{"formula": "ordered Ga0.8Al0.2As(11-20) slab", "sg": "Cm", "case": "4.0 Å thick", "xc": "r²SCAN", "specific surface energy [J m-2]": 0.6}
{"formula": "AlBN2(11-20) slab", "sg": "P3m1", "case": "4.3 Å thick", "xc": "PET-MAD-S 1.6+D3(BJ) (machine-learned potential)", "specific surface energy [J m-2]": 1.7}
{"formula": "HfSiO4", "sg": "P21/c", "case": "(001) surface, 10.0 Å film", "xc": "PBE", "specific surface energy [J m-2]": 1.0}
{"formula": "CdO", "sg": "F-43m", "case": "(110) surface, 5.4 Å film", "experiment": "CdO (Fm-3m): mean surface energy = 0.5 J/m² (rough surface enthalpy from heat of dissolution of powder, heat of solution calorimetry)", "xc": "r²SCAN", "specific surface energy [J m-2]": 0.9}
{"formula": "wurtzite GaN", "sg": "P63mc", "case": "(10-10) surface, 8.3 Å film", "xc": "r²SCAN", "remark": "doubtful: it includes the strain energy of another functional's geometry", "specific surface energy [J m-2]": 2.0}
{"formula": "Ru2Al3", "sg": "I4/mmm", "case": "(001) surface, 21.4 Å film", "xc": "revPBE", "remark": "doubtful: it includes the strain energy of another functional's geometry", "specific surface energy [J m-2]": 1.2}
{"formula": "MnFeTe2(11-20) slab", "sg": "P-3m1", "case": "4.1 Å thick", "xc": "PBEsol", "specific surface energy [J m-2]": 0.6}
{"formula": "Sn3STe2(10-10) slab", "sg": "P-3m1", "case": "11.2 Å thick", "xc": "LDA", "remark": "doubtful: it includes the strain energy of another functional's geometry", "specific surface energy [J m-2]": 0.5}